DFT results

According to HISS, Mg₂CdTe₃(010) surface (space group Cc) (thickness t = 20.5 Å) (remark: doubtful: it includes the strain energy of another functional's geometry) has a specific surface energy of 0.3 J/m². According to GGA-PBEsol, AuCu₃Sn₄ (space group P3̄m1) has a mean atomic volume of 19 Å³ per atom.